First-principles data

SiHCl(ads) → SiH(ads) + Cl(ads) on C54-TiSi$_2$(131) (Si/Ti termination, a < b < c)
functional: harmonic transition-state theory on RPBE//rev-vdW-DF2
remark: the saddle has no imaginary mode on a rigid slab
log10 of the forward rate constant in s⁻¹ at 200 °C: 12.4
log10 of the forward rate constant in s⁻¹ at 300 °C: 12.4
log10 of the forward rate constant in s⁻¹ at 400 °C: 12.4
log10 of the reverse rate constant in s⁻¹ at 300 °C, per site at unit coverages: 6.2

N(CH$_3$)$_2$ ligand loss, Al(N(CH$_3$)$_2$)3* → Al(N(CH$_3$)$_2$)2* + N(CH$_3$)$_2$*, on the Al/Sc-terminated Al$_3$Sc(111) surface carrying 5.4 preadsorbed I atoms per nm², 2.03 nm² cell
functional: harmonic transition-state theory on rev-vdW-DF2
remark: this method missed its lab check on clean surfaces' barriers; the surface itself rearranges; may be too fast, as any rise to the separated fragments isn't counted
log10 of the forward rate constant in s⁻¹ at 200 °C: 4.2
log10 of the forward rate constant in s⁻¹ at 300 °C: 6.1
log10 of the forward rate constant in s⁻¹ at 400 °C: 7.4

the reaction Al(CH3)2Cl2* + TiCl3* → Ti(CH3)Cl3* + Al(CH3)Cl2* on Al-terminated Al3Ti(110)
functional: harmonic transition-state theory on r2SCAN+rVV10//rev-vdW-DF2
remark: the same calculation in rev-vdW-DF2 missed its lab check on barriers; may include the slab's own magnetism; the barrier may be too low, as DFT didn't follow the whole path; only an estimate, as no saddle converged
log10 k$_{fwd}$ (s⁻¹ per site, unit coverages) at 200 °C: 3.4
log10 k$_{fwd}$ (s⁻¹ per site, unit coverages) at 300 °C: 4.8
log10 k$_{fwd}$ (s⁻¹ per site, unit coverages) at 400 °C: 5.7

COH* → OH* + C* on Rh(100)
functional: harmonic transition-state theory on optB88-vdW//rev-vdW-DF2
remark: the same calculation in rev-vdW-DF2 missed its lab check on barriers
log10 of the forward rate constant in s⁻¹ at 200 °C: 0.5
log10 of the forward rate constant in s⁻¹ at 300 °C: 2.6
log10 of the forward rate constant in s⁻¹ at 400 °C: 4.0
log10 of the reverse rate constant in s⁻¹ at 300 °C, per site at unit coverages: -0.4

H elimination from adsorbed SiH$_2$Cl$_2$ to adsorbed SiHCl$_2$ on Si-terminated RhSi(011) (MnP-type, lattice axes b < a < c) carrying 8.8 Cl/nm², 1.58 nm² cell
functional: harmonic transition-state theory on RPBE//rev-vdW-DF2
remark: the reactant is unbound in this method, so this means little
log10 of the forward rate constant in s⁻¹ at 200 °C: -8.9
log10 of the forward rate constant in s⁻¹ at 300 °C: -5.4
log10 of the forward rate constant in s⁻¹ at 400 °C: -2.9

Si$_2$Cl$_6$* dissociation to 2 SiCl$_3$* on NbSi$_2$(10$\bar{1}$2) (Si-terminated) with a preadsorbed N(CH$_3$)$_2$ coverage of 3.3 nm⁻², 1.53 nm² cell
functional: harmonic transition-state theory on optB88-vdW//rev-vdW-DF2
remark: the same calculation in rev-vdW-DF2 missed its lab check on clean surfaces' barriers; an adsorbed state may be short-lived; the surface itself rearranges; the layer rearranges into a higher form than its reference, and a lower one may exist; the search may have missed a lower arrangement of the layer; a lower path, on which other bonds change too, may exist; only an estimate, as no saddle converged; may be too fast, as any rise to the separated fragments isn't counted
log10 of the forward rate constant in s⁻¹ at 200 °C: -9.8
log10 of the forward rate constant in s⁻¹ at 300 °C: -6.2
log10 of the forward rate constant in s⁻¹ at 400 °C: -3.6

reaction SiH$_3$Cl* → SiH$_3$* + Cl* on Si-terminated TaSi$_2$(10$\bar{1}$2) precovered with 7.9 CH$_3$O per nm², 1.53 nm² cell
functional: harmonic transition-state theory on RPBE//rev-vdW-DF2
remark: the surface itself rearranges; an adsorbed state may be short-lived; it may split as it lands; the layer has a lower arrangement that the search missed; the search may have missed a lower arrangement of the layer; may include a further rebuilding of the surface; no saddle, and the path may rise further; the reactant is unbound in this method, so this means little
log10 of the forward rate constant in s⁻¹ at 200 °C: 8.8
log10 of the forward rate constant in s⁻¹ at 300 °C: 9.5
log10 of the forward rate constant in s⁻¹ at 400 °C: 10.0

the reaction SiH3Cl* → SiH3* + Cl* on Si-terminated Mo3Si(110) precovered with 5.9 I per nm², 1.35 nm² cell
functional: harmonic transition-state theory on r2SCAN+rVV10//rev-vdW-DF2
remark: the same calculation in rev-vdW-DF2 missed its lab check on clean surfaces' barriers
log10 of the forward rate constant in s⁻¹ at 200 °C: -4.9
log10 of the forward rate constant in s⁻¹ at 300 °C: -2.2
log10 of the forward rate constant in s⁻¹ at 400 °C: -0.4
log10 of the reactive uptake coefficient at 300 °C, excluding site blocking by the layer: -15.2

elementary step RuOF$_4$* → RuOF$_3$* + F* on B-covered Ru(0001) with 23.6 preadsorbed B atoms per nm², 1.02 nm² cell
functional: harmonic transition-state theory on RPBE//rev-vdW-DF2
remark: it may split as it lands; the layer has a lower arrangement that the search missed; the search may have missed a lower arrangement of the layer; may be too fast, as any rise to the separated fragments isn't counted
log10 of the forward rate constant in s⁻¹ at 200 °C: 8.2
log10 of the forward rate constant in s⁻¹ at 300 °C: 8.9
log10 of the forward rate constant in s⁻¹ at 400 °C: 9.4

reaction Ni(CH2CHCH2)(Cp)* + H* → Ni(Cp)* + CH3CHCH2* on Ni/Si-terminated NiSi(010) (axes b < a < c)
functional: harmonic transition-state theory on RPBE//rev-vdW-DF2
remark: a lower path, on which other bonds change too, may exist; the barrier may be far too high, as the path may not begin at the reactant's lowest pose; only an estimate, as no saddle converged
log10 k$_{fwd}$ (s⁻¹ per site, unit coverages) at 200 °C: 6.2
log10 k$_{fwd}$ (s⁻¹ per site, unit coverages) at 300 °C: 7.5
log10 k$_{fwd}$ (s⁻¹ per site, unit coverages) at 400 °C: 8.4
log10 of the reverse rate constant in s⁻¹ at 300 °C, per site at unit coverages: -10.1

reaction CH3NC* → CH3N* + C* on Sc/Si-terminated ScSi(010) (axes c < a < b)
functional: harmonic transition-state theory on RPBE//rev-vdW-DF2
log10 of the forward rate constant in s⁻¹ at 200 °C: -0.5
log10 of the forward rate constant in s⁻¹ at 300 °C: 1.8
log10 of the forward rate constant in s⁻¹ at 400 °C: 3.4
log10 of the reverse rate constant in s⁻¹ at 300 °C, per site at unit coverages: 9.4

Al(CH$_3$)$_2$Cl(ad) → Al(CH$_3$)$_2$(ad) + Cl(ad) on Al/Ir-terminated IrAl(110) precovered with CH$_3$ at 7.8 × 10¹⁴ cm⁻², 1.02 nm² cell
functional: harmonic transition-state theory on RPBE//rev-vdW-DF2
remark: the surface itself rearranges; the layer rearranges into a higher form than its reference, and a lower one may exist; may be too fast, as any rise to the separated fragments isn't counted; the reactant is unbound in this method, so this means little
log10 of the forward rate constant in s⁻¹ at 200 °C: -26.7
log10 of the forward rate constant in s⁻¹ at 300 °C: -20.2
log10 of the forward rate constant in s⁻¹ at 400 °C: -15.7

reaction Ir(EtCp)(cod)* + O* → Ir(cyclo[CH2CH2CHCHCH2CHCHCH])(EtCp)* + OH* on Ir(100), cod: 1,5-cyclooctadiene
functional: harmonic transition-state theory on rev-vdW-DF2
remark: this method missed its lab check on barriers
log10 k$_{fwd}$ (s⁻¹ per site, unit coverages) at 200 °C: 3.2
log10 k$_{fwd}$ (s⁻¹ per site, unit coverages) at 300 °C: 4.9
log10 k$_{fwd}$ (s⁻¹ per site, unit coverages) at 400 °C: 6.1

reaction Al(iPr-amd)(C2H5)2* → Al(iPr-amd)(C2H5)* + C2H5* on Al-terminated NiAl(100), iPr-amd: N,N'-diisopropylacetamidinate
functional: harmonic transition-state theory on r2SCAN+rVV10//rev-vdW-DF2
remark: the same calculation in rev-vdW-DF2 missed its lab check on barriers; a bond is so stretched that an adsorbate may be little more than its pieces
log10 of the forward rate constant in s⁻¹ at 200 °C: 9.0
log10 of the forward rate constant in s⁻¹ at 300 °C: 9.6
log10 of the forward rate constant in s⁻¹ at 400 °C: 10.0

reaction MoO2(acac)2* → MoO(acac)2* + O* on Mo(321) precovered with 5.4 CO per nm², 1.67 nm² cell, acac: acetylacetonate
functional: harmonic transition-state theory on r2SCAN+rVV10//rev-vdW-DF2
remark: the same calculation in rev-vdW-DF2 missed its lab check on clean surfaces' barriers; the surface itself rearranges; the layer rearranges into a higher form than its reference, and a lower one may exist; may be too fast, as any rise to the separated fragments isn't counted
log10 of the forward rate constant in s⁻¹ at 200 °C: 6.9
log10 of the forward rate constant in s⁻¹ at 300 °C: 8.1
log10 of the forward rate constant in s⁻¹ at 400 °C: 9.0
log10 of the reactive uptake coefficient at 300 °C, excluding site blocking by the layer: 0.0

the reaction Al(CH3CH(CH2)CH3)2* + CuCl* → Al(CH3CH(CH2)CH3)2Cl* + Cu* on Al/Cu-terminated η2-CuAl(001) (axes b < c < a)
functional: harmonic transition-state theory on rev-vdW-DF2
remark: this method missed its lab check on barriers
log10 k$_{fwd}$ (s⁻¹ per site, unit coverages) at 200 °C: 9.3
log10 k$_{fwd}$ (s⁻¹ per site, unit coverages) at 300 °C: 10.0
log10 k$_{fwd}$ (s⁻¹ per site, unit coverages) at 400 °C: 10.4
log10 of the reverse rate constant in s⁻¹ at 300 °C, per site at unit coverages: 10.1

reaction Cu(P(CH3)3)(Cp)* → Cu(P(CH3)3)* + (Cp)* on Al-terminated θ-CuAl2(001) precovered with 2.7 CH3CH(CH2)CH3 per nm², 1.83 nm² cell
functional: harmonic transition-state theory on optB88-vdW//rev-vdW-DF2
remark: the same calculation in rev-vdW-DF2 missed its lab check on clean surfaces' barriers; the surface itself rearranges; a bond is so stretched that an adsorbate may be little more than its pieces; the layer rearranges into a higher form than its reference, and a lower one may exist; the saddle has no imaginary mode on a rigid slab; the search may have missed a lower arrangement of the layer; may be too fast, as any rise to the separated fragments isn't counted
log10 of the forward rate constant in s⁻¹ at 200 °C: 11.1
log10 of the forward rate constant in s⁻¹ at 300 °C: 11.3
log10 of the forward rate constant in s⁻¹ at 400 °C: 11.5

the reaction TaI5* + H* → TaI4* + HI* on Al-terminated Al3Ta(110) precovered with 17.2 H per nm², 1.4 nm² cell
functional: harmonic transition-state theory on r2SCAN+rVV10//rev-vdW-DF2
remark: the same calculation in rev-vdW-DF2 missed its lab check on clean surfaces' barriers; the surface itself rearranges; it may split as it lands; the barrier may be too high, as the path starts above the reactants' lowest state; the layer rearranges into a higher form than its reference, and a lower one may exist; the search may have missed a lower arrangement of the layer; may include a further rebuilding of the surface; the path's real top is probably higher; only an estimate, as no saddle converged; may be too fast, as any rise to the separated fragments isn't counted
log10 k$_{fwd}$ (s⁻¹ per site, unit coverages) at 200 °C: -22.5
log10 k$_{fwd}$ (s⁻¹ per site, unit coverages) at 300 °C: -16.3
log10 k$_{fwd}$ (s⁻¹ per site, unit coverages) at 400 °C: -11.8

the reaction CH3NH2* → CH3NH* + H* on Al/Ru-terminated RuAl(110)
functional: harmonic transition-state theory on RPBE//rev-vdW-DF2
log10 of the forward rate constant in s⁻¹ at 200 °C: 0.6
log10 of the forward rate constant in s⁻¹ at 300 °C: 2.7
log10 of the forward rate constant in s⁻¹ at 400 °C: 4.2
log10 of the reverse rate constant in s⁻¹ at 300 °C, per site at unit coverages: 1.8
log10 of the fraction of gas-phase collisions with the surface that lead to reaction at 300 °C: -9.1

the reaction cyclo[C(CH2CH3)(SiI)CHCHCHCH]* → cyclo[C(CH2CH3)(Si)CHCHCHCH]* + I* on Co/Si-terminated CoSi2(110)
functional: harmonic transition-state theory on rev-vdW-DF2
remark: this method missed its lab check on barriers
log10 of the forward rate constant in s⁻¹ at 200 °C: 8.4
log10 of the forward rate constant in s⁻¹ at 300 °C: 9.3
log10 of the forward rate constant in s⁻¹ at 400 °C: 9.9
log10 of the reverse rate constant in s⁻¹ at 300 °C, per site at unit coverages: 5.7

elementary step SiH$_2$(CH$_3$)$_2$* + * → SiH(CH$_3$)$_2$* + H* on Co(0001)
functional: harmonic transition-state theory on rev-vdW-DF2
remark: this method missed its lab check on barriers; it probably has a faster way to split; no saddle was found on the path; further bonds break past the saddle
log10 of the forward rate constant in s⁻¹ at 200 °C: 13.0
log10 of the forward rate constant in s⁻¹ at 300 °C: 13.1
log10 of the forward rate constant in s⁻¹ at 400 °C: 13.1
log10 of the reverse rate constant in s⁻¹ at 300 °C, per site at unit coverages: -0.8
log10 of the fraction of gas-phase collisions with the surface that lead to reaction at 300 °C: -0.1

Al(N(CH$_3$)$_2$)3(ads) + ZrBr$_4$(ads) → Al(N(CH$_3$)$_2$)3Br(ads) + ZrBr$_3$(ads) on Al-terminated D0₂₃-ZrAl$_3$(110)
functional: harmonic transition-state theory on rev-vdW-DF2
remark: this method missed its lab check on barriers
log10 k$_{fwd}$ (s⁻¹ per site, unit coverages) at 200 °C: -1.4
log10 k$_{fwd}$ (s⁻¹ per site, unit coverages) at 300 °C: 1.2
log10 k$_{fwd}$ (s⁻¹ per site, unit coverages) at 400 °C: 3.0
log10 of the reverse rate constant in s⁻¹ at 300 °C, per site at unit coverages: 9.5

surface reaction AlCl3(ads) + NiCl2(ads) → AlCl4(ads) + NiCl(ads) on Al-terminated Ni2Al3(10-11)
functional: harmonic transition-state theory on RPBE//rev-vdW-DF2
log10 k$_{fwd}$ (s⁻¹ per site, unit coverages) at 200 °C: -1.9
log10 k$_{fwd}$ (s⁻¹ per site, unit coverages) at 300 °C: 0.6
log10 k$_{fwd}$ (s⁻¹ per site, unit coverages) at 400 °C: 2.3
log10 of the reverse rate constant in s⁻¹ at 300 °C, per site at unit coverages: 6.5

decomposition of adsorbed Hf(HBr)(NH$_2$)Br$_3$ to adsorbed Hf(NH$_2$)Br$_3$ and adsorbed HBr on Hf/N-terminated HfN(100)
functional: harmonic transition-state theory on RPBE//rev-vdW-DF2
remark: freeing the products takes more than this barrier; a reactant or product has no intact minimum
log10 of the forward rate constant in s⁻¹ at 200 °C: 12.3
log10 of the forward rate constant in s⁻¹ at 300 °C: 12.3
log10 of the forward rate constant in s⁻¹ at 400 °C: 12.3

reaction SiHCl3* → SiCl3* + H* on Si-terminated tetragonal MoSi2(112) precovered with 3.6 (Cp) per nm², 1.65 nm² cell
functional: harmonic transition-state theory on rev-vdW-DF2
remark: this method missed its lab check on clean surfaces' barriers; the barrier may be too high, as the path starts above the reactants' lowest state; the layer rearranges into a higher form than its reference, and a lower one may exist; the search may have missed a lower arrangement of the layer; the barrier may be too low, as DFT didn't follow the whole path; may be too fast, as any rise to the separated fragments isn't counted
log10 of the forward rate constant in s⁻¹ at 200 °C: -5.0
log10 of the forward rate constant in s⁻¹ at 300 °C: -1.9
log10 of the forward rate constant in s⁻¹ at 400 °C: 0.2
log10 of the reactive uptake coefficient at 300 °C, excluding site blocking by the layer: -15.4

reaction Ni(CH2CHCH2)(Cp)* → Ni(Cp)* + CH2CHCH2* on Ni-terminated δ-Ni2Si(100) (axes b < a < c) precovered with 3.8 Cl per nm², 1.05 nm² cell
functional: harmonic transition-state theory on rev-vdW-DF2
remark: this method missed its lab check on clean surfaces' barriers; the layer rearranges into a higher form than its reference, and a lower one may exist; the barrier may be too high, as the path starts above the reactants' lowest state; may be too fast, as any rise to the separated fragments isn't counted
log10 of the forward rate constant in s⁻¹ at 200 °C: 8.1
log10 of the forward rate constant in s⁻¹ at 300 °C: 9.1
log10 of the forward rate constant in s⁻¹ at 400 °C: 9.7

surface reaction Mo(NH)I$_3$(ads) → Mo(HI)NI$_2$(ads) on Mo/N-terminated β-Mo$_2$N(001)
functional: harmonic transition-state theory on optB88-vdW//rev-vdW-DF2
remark: the same calculation in rev-vdW-DF2 missed its lab check on barriers; the program warned about an electronic state; only an estimate, as no saddle converged
log10 of the forward rate constant in s⁻¹ at 200 °C: -11.4
log10 of the forward rate constant in s⁻¹ at 300 °C: -6.8
log10 of the forward rate constant in s⁻¹ at 400 °C: -3.5

elementary step SiH$_2$* + * → SiH* + H* on Pt(111)
functional: harmonic transition-state theory on RPBE//rev-vdW-DF2
remark: the saddle is mainly another motion than the bond's breaking
log10 of the forward rate constant in s⁻¹ at 200 °C: 12.3
log10 of the forward rate constant in s⁻¹ at 300 °C: 12.3
log10 of the forward rate constant in s⁻¹ at 400 °C: 12.4
log10 of the reverse rate constant in s⁻¹ at 300 °C, per site at unit coverages: 5.9

formation of RhCl2* and Cl* from RhCl3* on the Al/Rh-terminated RhAl(110) slab with CH3 preadsorbed at a surface density of 7.9 nm⁻², A = 1.01 nm²
functional: harmonic transition-state theory on r2SCAN+rVV10//rev-vdW-DF2
remark: the same calculation in rev-vdW-DF2 missed its lab check on clean surfaces' barriers; an adsorbed state may be short-lived; may be too fast, as any rise to the separated fragments isn't counted
log10 of the forward rate constant in s⁻¹ at 200 °C: 6.0
log10 of the forward rate constant in s⁻¹ at 300 °C: 7.2
log10 of the forward rate constant in s⁻¹ at 400 °C: 8.0

reaction Si3H8* → SiH3SiH2* + SiH3* on Si-terminated PtSi(011) (axes b < a < c) precovered with 6.3 Cl per nm², 1.58 nm² cell
functional: harmonic transition-state theory on optB88-vdW//rev-vdW-DF2
remark: the same calculation in rev-vdW-DF2 missed its lab check on clean surfaces' barriers
log10 of the forward rate constant in s⁻¹ at 200 °C: -9.2
log10 of the forward rate constant in s⁻¹ at 300 °C: -5.6
log10 of the forward rate constant in s⁻¹ at 400 °C: -3.1
log10 of the reactive uptake coefficient at 300 °C, excluding site blocking by the layer: -17.9

Ta(CH$_3$O)(NH$_2$)* → Ta(CH$_3$O)(NH)* + H* on the N-terminated ε-TaN(10$\bar{1}$1) surface
functional: harmonic transition-state theory on RPBE//rev-vdW-DF2
remark: the barrier may be too low, as DFT didn't follow the whole path
log10 of the forward rate constant in s⁻¹ at 200 °C: 3.2
log10 of the forward rate constant in s⁻¹ at 300 °C: 4.9
log10 of the forward rate constant in s⁻¹ at 400 °C: 6.1
log10 of the reverse rate constant in s⁻¹ at 300 °C, per site at unit coverages: -4.5

SiH$_2$I$_2$* dissociation into SiHI$_2$* and H* on the Si-terminated (112) surface of tetragonal WSi$_2$ with 8.0 preadsorbed Cl atoms per nm², 1.24 nm² cell
functional: harmonic transition-state theory on r2SCAN+rVV10//rev-vdW-DF2
remark: the same calculation in rev-vdW-DF2 missed its lab check on clean surfaces' barriers; the surface itself rearranges; the layer rearranges into a lower form than its reference; the layer has a lower arrangement that the search missed; counts from the reactant's rearranged layer; the top may be too high, as its layer is in a higher form than the reactant's; may include a further rebuilding of the surface; no saddle was found on the path
log10 of the forward rate constant in s⁻¹ at 200 °C: -2.0
log10 of the forward rate constant in s⁻¹ at 300 °C: 0.8
log10 of the forward rate constant in s⁻¹ at 400 °C: 2.8